According to Boltzmann equation in the hybrid HSE06, ordered BeSe0.25S0.75 (space group #121) (temperature: 300) has a mean phonon thermal conductivity at 300 K from Boltzmann transport with the HSE06 hybrid functional of 68.38 W/(m K), a smallest eigenvalue of the HSE06 κ_l tensor at 300 K of 67.0 W/(m K), a κ_L,max/κ_L,min at 300 K (HSE06, BTE) of 1.07, a mean relative phonon linewidth at 300 K (BTE, HSE06) of 0.30 % and an off-diagonal share of the lattice thermal conductivity at 300 K in an HSE06 BTE calculation of 0.23 %.
According to r²SCAN, K8 Mo7 O24 Ta1 (space group #123) has a reflectance contrast between polarisations at 633 nm of 32 points, a mean interband contribution to Im ε between 800 and 2500 nm of 5.4, an average C_abs/V of a small sphere in water (λ = 700–1350 nm) of 47.9 μm² per μm³ and an average C_abs/V of a small sphere in water (λ = 400–700 nm) of 3.6 μm² per μm³.
According to Meep, on r2SCAN+U, Ag5 Cu1 O8 (space group #2) (gap: HSE06, wavelength: 365, period: 100, width: 30, height: 150) has a wire-grid polarizer extinction ratio at 365 nm of 22.5 dB and a transmittance of the wire-grid polariser at a wavelength of 365 nm of 65 %.
According to r2SCAN+rVV10, La7Te8 (space group Fm-3m) has a computed energy band gap of 0.0 eV.